[r2SCAN shifted to the HSE06 gap] Cs2Bi(CO3)2 (C2/m): real part of the refractive index at 589 nm with the electric field 22° off the a axis = 1.71, refractive index (589 nm, 47° from c) = 1.80, refractive index n along [010] at λ = 589 nm = 2.76
[r2SCAN+rVV10 shifted to the HSE06 gap] vanadium(V) fluoride (VF5) (Pnma): real part of the refractive index for E ∥ a at 589 nm = 1.75, refractive index n along [010] at λ = 589 nm = 1.83, index of refraction for c-polarized light (589 nm) = 1.68
[r2SCAN shifted to the HSE06 gap] In2SnS4 (Pnma): real part of the refractive index for E ∥ a at 589 nm = 3.29, refractive index n along [010] at λ = 589 nm = 3.40, index of refraction for c-polarized light (589 nm) = 3.36
[r2SCAN+U shifted to the HSE06 gap] ordered Ba0.5Sr0.5MnO3 (P63/mmc): RI at 589 nm (polarization ⊥ c) = 2.37, index of refraction for c-polarized light (589 nm) = 2.51
[r2SCAN shifted to the HSE06 gap + SOC] BiAuO2 (P63/mmc): RI at 589 nm (polarization ⊥ c) = 2.90, index of refraction for c-polarized light (589 nm) = 2.63
[r2SCAN+rVV10 shifted to the HSE06 gap] Cs4OBr2 (I4/mmm): RI at 589 nm (polarization ⊥ c) = 1.68, index of refraction for c-polarized light (589 nm) = 1.75
[r2SCAN shifted to the HSE06 gap] Ra3CaSn2O6 (P-3m1): RI at 589 nm (polarization ⊥ c) = 2.32, index of refraction for c-polarized light (589 nm) = 2.14
[r2SCAN+rVV10 shifted to the HSE06 gap] ScHBrCl (P63mc): RI at 589 nm (polarization ⊥ c) = 2.33, index of refraction for c-polarized light (589 nm) = 2.16
[r2SCAN+rVV10 shifted to the HSE06 gap] BaBiAlSe4 (P21/m): refractive index n along [010] at λ = 589 nm = 3.18, index of refraction for 589 nm light polarized perpendicular to the bc-plane = 3.19, index of refraction for c-polarized light (589 nm) = 3.24
[r2SCAN+U shifted to the HSE06 gap] La3MoO7 (Cmcm): real part of the refractive index for E ∥ a at 589 nm = 2.31, refractive index n along [010] at λ = 589 nm = 2.23, index of refraction for c-polarized light (589 nm) = 2.20
[r2SCAN+rVV10 shifted to the HSE06 gap] TlPbSCl (P3m1): RI at 589 nm (polarization ⊥ c) = 2.85, index of refraction for c-polarized light (589 nm) = 2.91
[r2SCAN+U shifted to the HSE06 gap] CaMgMnO4F (C2/c): refractive index (589 nm, nearly ⊥ bc plane) = 1.92, refractive index (589 nm, 4° from c) = 1.96, refractive index n along [010] at λ = 589 nm = 1.99